Calculated properties

Q: What does HSE06 give for tetragonal Ta3Nb4Mn (space group P4/mmm) (remark: doubtful: the cells may be in different spin or electronic states, so their differences needn't come from the stated change)?
A: The near-Fermi-level density of states (DOS, window half-width ≈ 0.2 eV) is 0.911 states/eV per atom.

Task: estimate the PBEsol result for a monoclinic AgGaOS(001) slab (space group P21/c) (11.6 Å film).
Answer: EA 4.58 eV

Task: estimate the PBEsol result for a v_Sb^0 center (3-fold site) in kagome KV3Sb5 (27-atom cell, from the pure elements).
Answer: E_form 1.07 eV

Task: estimate the r2SCAN result for monoclinic Ca2GaGeAs (space group P21/m).
Answer: unit-cell edge length a 7.363 Å, b-axis length 4.141 Å and unit-cell edge length c 8.931 Å

Task: estimate the SevenNet-0 (machine-learned potential) result for Ta3Zn2N (space group P4132).
Answer: polycrystalline shear modulus in the Voigt-Reuss-Hill approximation 71.27 GPa, Hill-averaged Young's modulus 192.8 GPa, stiffness matrix element C11 287.6 GPa, stiffness matrix element C12 182.2 GPa, stiffness matrix element C44 87.23 GPa and Poisson's ratio from the Hill-averaged bulk and shear moduli 0.352

Q: What does r2SCAN give for monoclinic In3AlSb3As (space group Pm)?
A: The E_form is -0.26 eV/atom.

Task: estimate the HSE06 result for K2TlInO4 (space group P2/m).
Answer: theoretical maximum gap around the Fermi energy 2.584 eV and theoretical HOMO-LUMO gap 2.584 eV

Q: What does HSE06 give for a tetragonal HfZrAg(100) slab (space group I4mm) (4.8 Å film)?
A: The near-Fermi-level density of states (DOS, window half-width ≈ 0.2 eV) is 0.735 states/eV per atom.

Q: What does HSE06 give for an orthorhombic MnNi5Zn6(001) slab (space group Immm) (11.3 Å film)?
A: The near-Fermi-level density of states (DOS, window half-width ≈ 0.2 eV) is 0.280 states/eV per atom, the spin polarization around the Fermi energy is -7.70 % and the maximum local spin moment is 4.019 Bohr magnetons.

Q: What does rev-vdW-DF2 give for trigonal PtSeS (space group P3m1)?
A: The average volume per atom is 19.2 Å^3/atom.

Q: What does LDA give for a Bi_Ge center in tetragonal YGeS (space group I4/mmm) (1 in 10)?
A: The near-Fermi-level density of states (DOS, window half-width ≈ 0.4 eV) is 0.358 states/eV per atom.

Q: What does HSE06 give for rhombohedral RaWF6 (space group R-3m)?
A: The theoretical smallest direct gap is 1.608 eV.